First-principles data

Within DFT (LDA), Si substituting for As (site 3 of 8) in As4P (Cm) (1 in 24) is found to have a substitution energy of 0.16 eV. Within DFT-PBE, tetragonal AlCu (P4/mmm) (remark: doubtful: it includes the strain energy of another functional's geometry) is found to have an energy of formation of -0.15 eV/atom. Experimentally, AlCu (η2, C2/m) has a formation enthalpy of -39.9 kJ/mol. Within DFT-PBEsol, the (11-20) surface of Ga2AlSbAs2 (P3m1) (6.2 Å film) is found to have an ionization energy of 4.99 eV. Within DFT-PBEsol, rhombohedral Ni4TiSi3 (R3) is found to have a volume of 11.7 Å³/atom. Within rev-vdW-DF2, a neutral cadmium-on-zinc antisite in rhombohedral ordered Zn0.75Cd0.25Cl2 (R-3m) (24-site supercell) is found to have a computed widest gap near the Fermi level of 3.682 eV and a computed gap between filled and empty levels of 3.682 eV. monoclinic ordered K1.5Na1.5SbO4 (P2) was studied in DFT-PBEsol, where its mean electron mass equals 0.39 m_e. Within DFT-PBE, the (11-20) face of rhombohedral ordered Cd0.5Hg0.5Se0.5Te0.5 (R3m) (thickness t = 6.8 Å) is found to have a mean distance to the nearest neighbour of 2.703 Å, a distance between the film's outermost nuclei of 5.133 Å and a shortest distance between two atoms of 2.633 Å. The (001) surface of HfTiO4 (P2/c) (5.0 Å film) was studied in HSEsol, where its computed band gap equals 4.46 eV. Experiment gives HfTiO4 (orthorhombic, Pbcn) an optical gap of 3.42 eV (nanostructure, nanocrystalline sputtered film, allowed indirect transition, optical transmission). Within DFT-PBE, the (11-20) face of rhombohedral ordered CdS0.5Se0.5 (R3m) (thickness t = 6.3 Å) is found to have a computed smallest direct gap of 1.630 eV. tetragonal tungsten disilicide (-3.6% biaxial strain in the (001) plane) was studied in DFT-PBE, where its density of states within about 0.4 eV of the Fermi level equals 0.174 states/eV per atom. The (100) surface of CrCS (Pmn21) (7.2 Å film) was studied in DFT-PBEsol (remark: doubtful), where its mean distance to the nearest neighbour equals 1.781 Å, its distance between the film's outermost nuclei equals 7.170 Å and its shortest distance between two atoms equals 1.704 Å. Within DFT (LDA), the (10-10) face of rhombohedral ordered In0.5Ga0.5N (R-3m) (thickness t = 5.5 Å) is found to have a work function of 5.12 eV.